Computed values

Task: estimate the GAM result for the (110) surface of Ba3Ag5 (Cmcm) (8.9 Å film).
Answer: work function 2.6 eV

Q: What does r2SCAN+D3(BJ)-ATM give for Ti3VC2N2 (Cm)?
A: The DOS within ~0.2 eV of EF is 0.416 states/eV per atom.

Task: estimate the r²SCAN result for SrAuZn2Ga (Fmm2).
Answer: unit-cell parameter a 6.239 Å, cell parameter along the b axis 6.229 Å, unit-cell edge length c 10.66 Å, density ρ 7.777 g/cm^3, mean nearest-neighbour (NN) spacing 2.720 Å and average distance from Sr to its 18 nearest neighbors 3.486 Å

Task: estimate the r²SCAN result for a niobium dopant on a tantalum site (Nb_{Ta}) in TiTaGe (I4/mmm) (site fraction 1/10).
Answer: DOS within ~0.4 eV of EF 0.571 states/eV per atom